Computed values

r²SCAN+rVV10 predicts that Ta3AsTe3 (P63/m) has a shear modulus of elasticity of 55 GPa and a Young's modulus of 136 GPa.